Calculated properties

Calculations on In20Sn3N24 [P31m] with r²SCAN yield a cell volume per atom of 15.8 A^3/atom.
Calculations on an As dopant on a Te site in HgBe2Te3 [No. 31] with the study of a defect (r2SCAN+rVV10, against HSE06's band edges) yield a defect formation energy at mid-gap under the most favorable growth conditions of -0.35 eV.
Calculations on HgIn4Ge4Si5As6 [No. 9] with r²SCAN yield a calculated VBM–CBM gap of 0.60 eV.
Calculations on the Tc3N(11-21) surface [No. 182] with r²SCAN yield an adsorption energy of intact N2 (r²SCAN) of -0.97 eV.